Relaxed structures from a DFT study of Ru substituting for Ni at the coincidence interface of NiAl(110) with Ru(0001)

They can include metastable forms and reference structures, such as a clean host or a free molecule. Learned potentials proposed many of the starting structures, and made any amorphous part.

A periodic cell (Al56Ni55Ru61), relaxed in r2SCAN with the first 31 atoms held:
172
Lattice="0 8.0993 0 -11.4542 -4.0497 0 -1.27 0 22.9982" pbc="T T T"
Ru -9.828 -2.694 18.972
Ru -12.131 -1.323 18.952
Ru -7.493 -1.332 18.971
Ru -9.79 0.001 18.965
Ru -5.289 0.001 19.039
Ru -12.131 1.324 18.952
Ru -7.493 1.334 18.971
Ru -2.93 1.272 18.964
Ru -9.828 2.695 18.972
Ru -5.188 2.766 18.962
Ru -12.036 4.05 19.011
Ru -7.566 4.05 18.987
Ru -5.188 5.334 18.962
Ru -2.93 6.829 18.964
Ru -2.924 4.05 19.089
Al -11.429 -2.161 21.174
Al -8.602 -2.043 21.175
Ni -7.287 0.001 21.225
Ni -4.118 0.001 21.246
Ni -1.669 0.001 21.24
Al -5.777 1.871 21.181
Al -8.602 2.044 21.175
Al -11.429 2.162 21.174
Al -2.874 2.252 21.186
Ni -9.928 4.05 21.223
Ni -4.55 4.05 21.21
Ni -1.196 4.05 21.193
Al -2.874 5.849 21.186
Al -5.777 6.229 21.181
Ni -10.062 0.001 21.402
Ni -7.091 4.05 21.38
Ni -8.764 -2.047 0.233
Ni -5.885 -2.005 0.234
Al -4.441 0.001 0.216
Ni -8.763 2.05 0.233
Ni -5.884 2.009 0.234
Ni -3.025 2.036 0.203
Ni -0.17 2.037 0.202
Al -10.217 4.05 0.196
Al -1.595 4.05 0.214
Ni -3.023 6.067 0.204
Ni -0.172 6.066 0.201
Al -10.201 0.003 0.299
Al -7.324 0.001 0.277
Al -1.603 0.003 0.299
Al -7.313 4.051 0.257
Al -4.445 4.052 0.308
Ni -8.761 4.052 2.235
Al -10.189 -2.026 2.261
Al -7.317 -2.022 2.268
Ni -8.752 0.002 2.289
Ni -5.873 0.002 2.261
Ni -3.028 0.002 2.277
Ni -0.155 0.002 2.266
Al -10.189 2.03 2.261
Al -7.317 2.026 2.268
Al -4.447 2.023 2.264
Al -1.591 2.028 2.258
Ni -5.885 4.052 2.278
Ni -3.005 4.051 2.273
Ni -0.172 4.052 2.276
Al -4.446 6.08 2.263
Al -1.591 6.076 2.258
Ni -11.61 -2.025 4.29
Ni -8.744 -2.021 4.286
Al -10.178 0 4.301
Al -7.301 0.001 4.303
Al -4.45 0.001 4.298
Al -1.586 0.001 4.292
Ni -11.61 2.026 4.29
Ni -8.744 2.022 4.285
Ni -5.875 2.031 4.292
Ni -3.015 2.024 4.291
Al -10.176 4.05 4.279
Al -7.317 4.05 4.28
Al -4.438 4.051 4.287
Al -1.586 4.05 4.291
Ni -5.875 6.071 4.29
Ni -3.015 6.078 4.291
Al -10.177 -2.024 6.312
Al -7.297 -2.021 6.308
Ni -11.629 -0.001 6.309
Ni -8.731 -0.001 6.338
Ni -5.851 0 6.348
Ni -3.017 -0.001 6.324
Al -10.176 2.023 6.312
Al -7.299 2.02 6.309
Al -4.433 2.02 6.323
Al -1.584 2.023 6.32
Ni -11.596 4.049 6.308
Ni -8.747 4.049 6.29
Ni -5.863 4.049 6.293
Ni -3 4.049 6.314
Al -4.433 6.078 6.322
Al -1.584 6.075 6.32
Ni -8.729 -2.016 8.326
Al -10.189 0 8.282
Al -7.304 0 8.346
Al -1.556 -0.001 8.297
Ni -8.73 2.017 8.327
Al -4.425 4.049 8.296
Al -10.18 4.05 8.338
Al -7.288 4.05 8.268
Ni -11.618 -2.009 8.362
Al -4.392 0.001 8.405
Ni -11.617 2.009 8.362
Ni -5.849 1.99 8.353
Ni -2.997 2.036 8.384
Al -1.581 4.051 8.377
Ni -5.846 6.11 8.353
Ni -2.999 6.064 8.383
Ni -8.828 0 10.24
Ni -5.852 4.049 10.182
Ru -8.635 4.052 10.347
Al -10.15 -2.128 10.377
Al -7.277 -1.968 10.428
Ni -11.361 0.003 10.382
Ni -5.944 0.001 10.37
Ni -2.726 0.003 10.36
Al -4.457 1.902 10.427
Al -7.279 1.97 10.429
Al -10.15 2.133 10.376
Al -1.578 2.243 10.408
Ni -11.706 4.053 10.352
Ni -3.236 4.051 10.4
Al -1.581 5.862 10.406
Al -4.456 6.2 10.428
Ru -1.417 4.055 12.517
Ru -10.583 -1.271 12.642
Ru -5.957 -1.347 12.628
Ru -8.198 0.005 12.608
Ru -3.739 0.006 12.608
Ru -10.583 1.28 12.643
Ru -1.386 1.282 12.639
Ru -5.956 1.353 12.629
Ru -3.649 2.721 12.642
Ru -10.498 4.054 12.585
Ru -5.985 4.056 12.629
Ru -3.65 5.386 12.644
Ru -1.385 6.825 12.637
Ru -8.294 2.729 12.669
Ru -8.294 5.378 12.67
Ru -9.813 -2.688 14.745
Ru -12.103 -1.349 14.718
Ru -9.771 0.004 14.723
Ru -2.93 1.347 14.722
Ru -12.103 1.356 14.718
Ru -9.814 2.695 14.744
Ru -5.215 2.716 14.725
Ru -7.511 4.055 14.733
Ru -5.215 5.392 14.728
Ru -2.93 6.76 14.719
Ru -7.505 -1.34 14.757
Ru -5.235 0.004 14.756
Ru -7.504 1.348 14.759
Ru -12.078 4.052 14.782
Ru -2.932 4.051 14.776
Ru -3.708 0.002 16.836
Ru -10.544 4.05 16.847
Ru -1.397 4.052 16.816
Ru -5.966 -1.356 16.864
Ru -10.564 -1.336 16.875
Ru -8.262 0 16.879
Ru -10.564 1.337 16.877
Ru -1.391 1.346 16.883
Ru -5.964 1.359 16.864
Ru -8.27 2.701 16.869
Ru -3.674 2.699 16.877
Ru -5.996 4.05 16.887
Ru -8.27 5.399 16.871
Ru -3.674 5.404 16.878
Ru -1.392 6.755 16.882

A periodic cell (Al56Ni55Ru61), relaxed in r2SCAN with the first 31 atoms held:
172
Lattice="0 8.0993 0 -11.4542 -4.0497 0 -1.27 0 22.9982" pbc="T T T"
Ru -9.828 -2.694 18.972
Ru -12.131 -1.323 18.952
Ru -7.493 -1.332 18.971
Ru -9.79 0.001 18.965
Ru -5.289 0.001 19.039
Ru -12.131 1.324 18.952
Ru -7.493 1.334 18.971
Ru -2.93 1.272 18.964
Ru -9.828 2.695 18.972
Ru -5.188 2.766 18.962
Ru -12.036 4.05 19.011
Ru -7.566 4.05 18.987
Ru -5.188 5.334 18.962
Ru -2.93 6.829 18.964
Ru -2.924 4.05 19.089
Al -11.429 -2.161 21.174
Al -8.602 -2.043 21.175
Ni -7.287 0.001 21.225
Ni -4.118 0.001 21.246
Ni -1.669 0.001 21.24
Al -5.777 1.871 21.181
Al -8.602 2.044 21.175
Al -11.429 2.162 21.174
Al -2.874 2.252 21.186
Ni -9.928 4.05 21.223
Ni -4.55 4.05 21.21
Ni -1.196 4.05 21.193
Al -2.874 5.849 21.186
Al -5.777 6.229 21.181
Ni -10.062 0.001 21.402
Ni -7.091 4.05 21.38
Ni -8.773 -2.045 0.233
Ni -5.893 -2.004 0.235
Al -4.449 0.001 0.214
Ni -8.771 2.049 0.233
Ni -5.892 2.008 0.235
Ni -3.034 2.035 0.206
Ni -0.179 2.037 0.202
Al -10.224 4.05 0.197
Al -1.607 4.051 0.216
Ni -3.032 6.069 0.206
Ni -0.181 6.066 0.201
Al -10.211 0.003 0.299
Al -7.331 0.001 0.277
Al -1.611 0.003 0.298
Al -7.321 4.052 0.259
Al -4.453 4.052 0.311
Ni -8.776 4.052 2.242
Al -10.206 -2.026 2.26
Al -7.333 -2.022 2.268
Ni -8.769 0.003 2.282
Ni -5.887 0.003 2.259
Ni -3.044 0.003 2.273
Ni -0.172 0.003 2.265
Al -10.206 2.031 2.26
Al -7.332 2.027 2.268
Al -4.463 2.025 2.268
Al -1.607 2.029 2.26
Ni -5.899 4.052 2.285
Ni -3.023 4.052 2.282
Ni -0.192 4.053 2.277
Al -4.463 6.079 2.267
Al -1.608 6.075 2.26
Ni -11.634 -2.022 4.291
Ni -8.771 -2.018 4.286
Al -10.206 0.001 4.291
Al -7.324 0.002 4.292
Al -4.477 0.001 4.296
Al -1.603 0.002 4.289
Ni -11.634 2.026 4.291
Ni -8.772 2.022 4.285
Ni -5.898 2.034 4.296
Ni -3.036 2.019 4.295
Al -10.198 4.052 4.281
Al -7.347 4.051 4.285
Al -4.458 4.051 4.303
Al -1.612 4.051 4.303
Ni -5.898 6.069 4.295
Ni -3.036 6.083 4.295
Al -10.205 -2.027 6.318
Al -7.345 -2.021 6.307
Ni -11.638 0.001 6.314
Ni -8.771 0.001 6.3
Ni -5.902 0.001 6.345
Ni -3.039 0 6.301
Al -10.204 2.028 6.319
Al -7.346 2.023 6.307
Al -4.466 2.025 6.324
Al -1.603 2.028 6.328
Ni -11.618 4.05 6.306
Ni -5.911 4.05 6.296
Ni -8.788 4.05 6.31
Al -4.466 6.076 6.324
Al -1.604 6.073 6.328
Ni -3.022 4.049 6.351
Al -10.198 0.001 8.285
Al -7.355 0.001 8.341
Al -1.58 0 8.278
Ni -5.928 2.017 8.333
Al -7.366 4.051 8.284
Al -4.471 4.05 8.305
Ni -5.927 6.084 8.332
Ni -11.621 -2.008 8.383
Ni -8.778 -2.039 8.358
Al -4.465 0.002 8.357
Ni -11.619 2.009 8.384
Ni -8.779 2.041 8.358
Ni -3.027 2.037 8.381
Al -10.216 4.052 8.373
Al -1.597 4.052 8.384
Ni -3.03 6.066 8.38
Ni -5.943 4.051 10.156
Ni -8.85 0.002 10.253
Al -10.159 -2.198 10.408
Al -7.323 -1.963 10.417
Ni -11.356 0.004 10.386
Ni -5.937 0.002 10.353
Ru -2.931 0.003 10.37
Al -7.325 1.966 10.419
Al -4.556 1.993 10.406
Al -10.158 2.204 10.408
Al -1.605 2.257 10.41
Ni -11.827 4.053 10.385
Ni -8.617 4.052 10.376
Ni -3.26 4.051 10.405
Al -1.609 5.848 10.408
Al -4.555 6.111 10.405
Ru -10.484 4.054 12.541
Ru -1.41 4.055 12.508
Ru -10.568 -1.268 12.64
Ru -5.945 -1.341 12.628
Ru -8.181 0.005 12.609
Ru -10.568 1.277 12.641
Ru -5.946 1.35 12.63
Ru -1.368 1.286 12.646
Ru -8.276 2.735 12.631
Ru -3.625 2.707 12.642
Ru -5.946 4.056 12.622
Ru -8.277 5.374 12.631
Ru -3.626 5.4 12.643
Ru -1.366 6.82 12.644
Ru -3.716 0.006 12.707
Ru -9.8 -2.691 14.735
Ru -7.501 -1.351 14.741
Ru -12.09 -1.344 14.723
Ru -9.764 0.004 14.726
Ru -12.09 1.351 14.723
Ru -7.5 1.358 14.744
Ru -2.918 1.352 14.744
Ru -9.802 2.698 14.735
Ru -5.204 2.716 14.727
Ru -7.497 4.055 14.71
Ru -5.204 5.393 14.729
Ru -2.918 6.755 14.742
Ru -5.241 0.004 14.773
Ru -12.058 4.052 14.77
Ru -2.922 4.052 14.77
Ru -3.707 0.001 16.844
Ru -10.536 4.051 16.843
Ru -1.394 4.054 16.816
Ru -5.965 -1.36 16.866
Ru -10.556 -1.338 16.873
Ru -8.253 0 16.876
Ru -10.556 1.34 16.875
Ru -1.382 1.345 16.886
Ru -5.963 1.362 16.867
Ru -8.266 2.704 16.863
Ru -3.669 2.702 16.881
Ru -5.991 4.05 16.885
Ru -8.266 5.397 16.865
Ru -3.669 5.4 16.88
Ru -1.382 6.757 16.886

A slab (Al56Ni55Ru61), relaxed in r2SCAN with the first 31 atoms held:
172
Lattice="0 8.0993 0 -11.4542 -4.0497 0 0 0 33.82" pbc="T T F"
Ru -9.828 -2.691 12.832
Ru -7.493 -1.33 12.831
Ru -9.79 0.003 12.825
Ru -7.493 1.337 12.831
Ru -2.93 1.274 12.824
Ru -9.828 2.698 12.832
Ru -0.677 2.729 12.812
Ru -5.188 2.769 12.822
Ru -7.566 4.053 12.847
Ru -5.188 5.337 12.822
Ru -0.677 5.376 12.812
Ru -2.93 6.832 12.824
Ru -5.289 0.003 12.898
Ru -0.582 0.003 12.871
Ru -2.924 4.053 12.949
Al -11.429 -2.158 15.034
Al -8.602 -2.04 15.035
Al -5.777 -1.868 15.041
Al -5.777 1.874 15.041
Al -8.602 2.047 15.035
Al -11.429 2.165 15.034
Al -2.874 2.255 15.046
Al -2.874 5.851 15.046
Ni -7.287 0.003 15.085
Ni -4.118 0.003 15.106
Ni -1.669 0.003 15.1
Ni -9.928 4.053 15.083
Ni -4.55 4.053 15.07
Ni -1.196 4.053 15.053
Ni -7.091 4.053 15.24
Ni -10.062 0.003 15.262
Ru -8.252 -2.7 6.513
Ru -5.961 -1.351 6.513
Ru -10.544 -1.344 6.512
Ru -8.248 0.006 6.511
Ru -3.679 0.005 6.515
Ru -10.544 1.349 6.512
Ru -5.961 1.356 6.514
Ru -1.382 1.355 6.515
Ru -8.252 2.705 6.512
Ru -3.671 2.697 6.514
Ru -10.537 4.054 6.504
Ru -5.963 4.055 6.518
Ru -1.384 4.055 6.509
Ru -3.672 5.409 6.515
Ru -1.383 6.751 6.515
Ru -9.795 -2.694 8.586
Ru -7.506 -1.348 8.592
Ru -9.793 0.002 8.574
Ru -5.219 0.002 8.579
Ru -0.631 0.002 8.587
Ru -7.505 1.353 8.593
Ru -2.922 1.353 8.586
Ru -9.795 2.698 8.586
Ru -5.213 2.705 8.591
Ru -0.631 2.7 8.581
Ru -7.505 4.052 8.574
Ru -2.928 4.052 8.588
Ru -5.214 5.399 8.594
Ru -0.631 5.405 8.581
Ru -2.923 6.752 8.584
Ru -8.268 -2.701 10.733
Ru -10.56 -1.337 10.741
Ru -5.967 -1.349 10.73
Ru -8.264 0.003 10.733
Ru -3.708 0.003 10.7
Ru -10.56 1.343 10.741
Ru -1.39 1.345 10.745
Ru -5.967 1.355 10.729
Ru -8.268 2.706 10.734
Ru -3.672 2.701 10.743
Ru -10.547 4.052 10.699
Ru -5.995 4.053 10.741
Ru -1.402 4.053 10.68
Ru -3.672 5.404 10.742
Ru -1.39 6.759 10.745
Ni -10.041 -2.045 17.091
Ni -7.159 -2.002 17.095
Al -8.601 0.003 17.135
Al -5.716 0.003 17.073
Al -0.038 0.002 17.057
Ni -7.161 2.008 17.095
Ni -4.301 2.037 17.064
Ni -1.449 2.038 17.058
Ni -10.042 2.052 17.096
Al -8.591 4.053 17.119
Al -2.874 4.054 17.075
Ni -4.299 6.068 17.068
Ni -1.449 6.068 17.068
Al -2.88 0.001 17.158
Al -5.722 4.053 17.171
Al -0.025 4.055 17.157
Al -8.6 -2.022 19.127
Al -5.73 -2.019 19.128
Ni -10.038 0.005 19.14
Ni -7.156 0.003 19.114
Ni -4.311 0.002 19.134
Ni -1.437 0.008 19.121
Al -8.602 2.029 19.129
Al -5.732 2.026 19.126
Al -2.877 2.029 19.117
Al -0.015 2.025 19.118
Ni -1.457 4.049 19.131
Ni -10.046 4.052 19.104
Ni -7.17 4.053 19.144
Ni -4.288 4.054 19.139
Al -2.869 6.077 19.133
Al -0.022 6.081 19.134
Ni -10.03 -2.018 21.15
Al -0.006 0 21.15
Ni -1.442 2.026 21.133
Ni -7.169 -2.025 21.156
Al -8.594 0.003 21.153
Al -5.742 0.004 21.156
Al -2.875 0 21.151
Ni -10.026 2.025 21.159
Ni -7.17 2.032 21.157
Ni -4.308 2.027 21.155
Al -8.606 4.053 21.152
Al -5.737 4.053 21.159
Al -2.875 4.056 21.162
Al -0.012 4.056 21.155
Ni -4.313 6.079 21.165
Ni -1.442 6.079 21.197
Al -11.447 -2.022 23.151
Al -8.602 -2.021 23.174
Al -5.748 -2.021 23.186
Ni -10.02 0.013 23.193
Ni -7.17 0.003 23.195
Ni -4.32 -0.007 23.19
Ni -1.441 -0.004 23.184
Al -8.592 2.027 23.184
Al -5.739 2.028 23.177
Al -2.89 2.028 23.153
Ni -10.021 4.042 23.192
Ni -7.172 4.053 23.197
Ni -4.318 4.063 23.196
Ni -1.441 4.061 23.19
Al -2.881 6.078 23.187
Al -0.002 6.078 23.185
Ni -10.03 -2.022 25.192
Ni -7.198 -2.022 25.195
Al -11.45 0.027 25.226
Al -8.598 0.009 25.222
Al -5.741 -0.003 25.222
Al -2.888 -0.021 25.223
Ni -10.03 2.027 25.201
Ni -7.143 2.028 25.196
Ni -4.309 2.029 25.192
Ru -1.442 2.028 25.183
Al -11.45 4.027 25.226
Al -8.599 4.047 25.222
Al -5.742 4.059 25.222
Al -2.888 4.078 25.229
Ni -4.309 6.077 25.202
Ni -1.442 6.077 25.193
Ni -10.028 0.015 27.147
Ni -7.171 0.003 27.137
Ni -4.309 -0.009 27.145
Ni -1.445 -0.004 27.149
Ni -10.025 4.041 27.146
Ni -7.169 4.052 27.14
Ni -4.315 4.064 27.148
Ni -1.439 4.059 27.151
Al -11.442 -2.023 27.333
Al -8.605 -2.022 27.323
Al -5.746 -2.02 27.317
Al -8.594 2.027 27.317
Al -5.734 2.026 27.323
Al -2.896 2.029 27.332
Al -2.863 6.076 27.35
Al -0.021 6.078 27.351

A slab (Al56Ni55Ru61), relaxed in r2SCAN with the first 31 atoms held:
172
Lattice="0 8.0993 0 -11.4542 -4.0497 0 0 0 33.82" pbc="T T F"
Ru -9.828 -2.691 12.832
Ru -7.493 -1.33 12.831
Ru -9.79 0.003 12.825
Ru -7.493 1.337 12.831
Ru -2.93 1.274 12.824
Ru -9.828 2.698 12.832
Ru -0.677 2.729 12.812
Ru -5.188 2.769 12.822
Ru -7.566 4.053 12.847
Ru -5.188 5.337 12.822
Ru -0.677 5.376 12.812
Ru -2.93 6.832 12.824
Ru -5.289 0.003 12.898
Ru -0.582 0.003 12.871
Ru -2.924 4.053 12.949
Al -11.429 -2.158 15.034
Al -8.602 -2.04 15.035
Al -5.777 -1.868 15.041
Al -5.777 1.874 15.041
Al -8.602 2.047 15.035
Al -11.429 2.165 15.034
Al -2.874 2.255 15.046
Al -2.874 5.851 15.046
Ni -7.287 0.003 15.085
Ni -4.118 0.003 15.106
Ni -1.669 0.003 15.1
Ni -9.928 4.053 15.083
Ni -4.55 4.053 15.07
Ni -1.196 4.053 15.053
Ni -7.091 4.053 15.24
Ni -10.062 0.003 15.262
Ru -8.252 -2.7 6.513
Ru -5.961 -1.351 6.514
Ru -10.545 -1.344 6.512
Ru -8.248 0.006 6.511
Ru -3.679 0.005 6.516
Ru -10.545 1.349 6.512
Ru -5.961 1.356 6.515
Ru -1.383 1.355 6.515
Ru -8.252 2.705 6.512
Ru -3.672 2.697 6.515
Ru -10.537 4.054 6.505
Ru -5.963 4.055 6.519
Ru -1.384 4.055 6.509
Ru -3.672 5.409 6.515
Ru -1.383 6.751 6.515
Ru -9.795 -2.693 8.586
Ru -7.506 -1.348 8.592
Ru -9.793 0.002 8.575
Ru -5.219 0.002 8.58
Ru -0.631 0.003 8.587
Ru -7.506 1.353 8.594
Ru -2.922 1.353 8.586
Ru -9.796 2.698 8.586
Ru -5.214 2.705 8.592
Ru -0.631 2.7 8.581
Ru -7.505 4.052 8.574
Ru -2.928 4.052 8.588
Ru -5.214 5.4 8.594
Ru -0.631 5.406 8.581
Ru -2.923 6.752 8.584
Ru -8.268 -2.701 10.733
Ru -10.56 -1.337 10.742
Ru -5.967 -1.349 10.73
Ru -8.264 0.003 10.733
Ru -3.708 0.003 10.7
Ru -10.56 1.343 10.741
Ru -1.39 1.345 10.745
Ru -5.967 1.355 10.729
Ru -8.268 2.706 10.734
Ru -3.672 2.701 10.743
Ru -10.547 4.052 10.699
Ru -5.995 4.053 10.741
Ru -1.402 4.053 10.681
Ru -3.672 5.404 10.742
Ru -1.39 6.759 10.746
Ni -10.041 -2.046 17.094
Ni -7.16 -2.002 17.095
Al -8.601 0.003 17.136
Al -5.717 0.003 17.074
Al -0.039 0.003 17.056
Ni -7.16 2.008 17.096
Ni -4.301 2.038 17.067
Ni -1.449 2.039 17.063
Ni -10.041 2.052 17.094
Al -8.59 4.053 17.117
Al -2.873 4.053 17.076
Ni -4.3 6.069 17.067
Ni -1.449 6.068 17.063
Al -2.88 0.004 17.159
Al -5.722 4.053 17.171
Al -0.025 4.053 17.158
Al -8.602 -2.021 19.128
Al -5.732 -2.019 19.129
Ni -10.038 0.004 19.145
Ni -7.159 0.004 19.115
Ni -4.311 0.004 19.134
Ni -1.436 0.004 19.124
Al -8.602 2.029 19.129
Al -5.732 2.027 19.129
Al -2.873 2.029 19.124
Al -0.018 2.025 19.124
Ni -10.045 4.053 19.097
Ni -7.171 4.054 19.143
Ni -4.289 4.053 19.138
Ni -1.455 4.054 19.137
Al -2.873 6.078 19.124
Al -0.018 6.081 19.123
Al -0.011 0.004 21.148
Al -8.607 4.053 21.148
Ni -10.035 -2.02 21.151
Ni -7.174 -2.022 21.156
Al -8.602 0.004 21.16
Al -5.74 0.004 21.154
Al -2.869 0.004 21.154
Ni -10.036 2.028 21.152
Ni -7.174 2.031 21.158
Ni -4.304 2.028 21.156
Ni -1.438 2.029 21.159
Al -5.739 4.054 21.16
Al -2.872 4.054 21.162
Al -0.01 4.053 21.164
Ni -4.304 6.079 21.156
Ni -1.438 6.078 21.157
Al -8.606 -2.02 23.178
Al -5.74 -2.022 23.169
Ni -10.033 0.004 23.222
Ni -7.17 0.004 23.189
Ni -4.307 0.003 23.186
Ni -1.431 0.004 23.202
Al -8.606 2.028 23.178
Al -5.739 2.03 23.169
Al -2.872 2.027 23.171
Al -0.007 2.029 23.18
Ni -10.034 4.053 23.17
Ni -7.182 4.053 23.205
Ni -4.305 4.054 23.191
Ni -1.442 4.053 23.194
Al -2.872 6.08 23.171
Al -0.007 6.078 23.179
Ni -10.032 -2.004 25.196
Ni -7.165 -2.016 25.182
Al -8.594 0.005 25.222
Al -5.728 0.004 25.202
Al -2.872 0.004 25.202
Al -0.004 0.004 25.218
Ni -10.033 2.012 25.196
Ni -7.164 2.025 25.183
Ni -4.307 2.029 25.177
Ni -1.448 2.034 25.185
Al -8.609 4.053 25.218
Al -5.74 4.054 25.203
Al -2.884 4.054 25.206
Al -0.018 4.053 25.224
Ni -4.306 6.079 25.177
Ni -1.447 6.073 25.183
Ni -10.032 0.004 27.138
Ni -7.14 0.004 27.117
Ni -4.283 0.004 27.121
Ni -1.475 0.005 27.134
Ni -7.138 4.054 27.134
Ni -4.33 4.054 27.123
Ni -1.471 4.054 27.119
Ru -10.033 4.054 27.215
Al -8.572 -1.995 27.338
Al -5.727 -2.015 27.306
Al -8.573 2.003 27.338
Al -5.727 2.023 27.307
Al -2.886 2.035 27.307
Al -0.039 2.055 27.338
Al -2.885 6.074 27.306
Al -0.039 6.053 27.339
